First-principles data

Formula; System; Method; Remark; Result
alpha-quartz silica; P incorporated on the O sublattice, total magnetic moment 1 μB for q = +2 and 2 μB for q = +1, metastable configuration at q = +1; HISS; "it has rearranged away from the named sites; such values missed their lab check"; "energy released on relaxing charge state +2 from the equilibrium geometry of charge state +1 to its own 1.91 eV; energy released on relaxing charge state +1 from the equilibrium geometry of charge state +2 to its own 3.53 eV"
HCl/TiN(100), clean surface; coverage 0.86 per nm², reacted: split into Cl (on Ti) and H (on Ti), 1 Cl-H bond opened; RPBE; -; shortest bond from adsorbate Cl to surface Ti 2.36 Å